Simulation summary

Ba₃TiAu₄ [I4̄3m, no. 217] was studied in DFT-PBEsol, where its mass per unit volume equals 9.50 g/cc and its DOS(EF) equals 0.98 per eV per atom.
Within DFT-r2SCAN, Cs2ThO3 [P63/mcm] is found to have a mass per unit volume of 6.43 g/cc, a signed distance to the hull of all other phases (positive above) of 111 meV per atom and a cohesive energy of 5.22 eV/atom. In the lab, Cs2ThO3 (cubic) shows a density of 6.349 g/cm³ (theoretical (X-ray) density).
BaCa2Bi2 [Pnma] was studied in r²SCAN+rVV10, where its mass per unit volume equals 5.99 g/cc, its signed distance to the hull of all other phases (positive above) equals 75 meV per atom and its cohesive energy equals 3.41 eV/atom.
Within r²SCAN+rVV10, SrWP₂ [P31m, no. 157] is found to have a mass per unit volume of 6.74 g/cc and a cohesive energy of 4.93 eV/atom.
NaInTe₂ [I4/mcm, no. 140] was studied in r²SCAN+rVV10, where its mass per unit volume equals 5.29 g/cc, its signed distance to the hull of all other phases (positive above) equals -20 meV per atom and its cohesive energy equals 2.93 eV/atom.
Zr₂CSb [P6₃/mmc, no. 194] was studied in DFT-r2SCAN, where its mass per unit volume equals 7.28 g/cc, its signed distance to the hull of all other phases (positive above) equals 13 meV per atom, its cohesive energy equals 6.29 eV/atom and its DOS(EF) equals 0.50 per eV per atom.
Within DFT-r2SCAN, PdPb [P6₃/mmc, no. 194] is found to have a mass per unit volume of 11.83 g/cc, a signed distance to the hull of all other phases (positive above) of -14 meV per atom, a cohesive energy of 3.75 eV/atom and a DOS(EF) of 0.51 per eV per atom.
Cs3SbSe4 [I-43m] was studied in r²SCAN+rVV10, where its mass per unit volume equals 4.38 g/cc, its signed distance to the hull of all other phases (positive above) equals 42 meV per atom and its cohesive energy equals 3.04 eV/atom.
Within r²SCAN+rVV10, TaCoSi [P6̄2m, no. 189] is found to have a mass per unit volume of 11.33 g/cc, a signed distance to the hull of all other phases (positive above) of 117 meV per atom, a cohesive energy of 6.62 eV/atom and a DOS(EF) of 0.39 per eV per atom.
monoclinic trilead bis(orthophosphate) was studied in r²SCAN+rVV10, where its mass per unit volume equals 7.56 g/cc, its signed distance to the hull of all other phases (positive above) equals -21 meV per atom and its cohesive energy equals 5.13 eV/atom. Experiment gives it a density of 7.45 g/cm³.
kotulskite (PdTe) [P63/mmc] was studied in DFT-r2SCAN, where its mass per unit volume equals 8.94 g/cc, its signed distance to the hull of all other phases (positive above) equals 23 meV per atom, its cohesive energy equals 3.54 eV/atom and its DOS(EF) equals 0.53 per eV per atom. Experimentally, it has a density of 9.18 g/cm³ (kotulskite, nickeline type) and a cohesive energy of 626 kJ/mol (heats of formation).
InSiTe3 [R-3] was studied in rev-vdW-DF2, where its mass per unit volume equals 5.59 g/cc and its signed distance to the hull of all other phases (positive above) equals -49 meV per atom.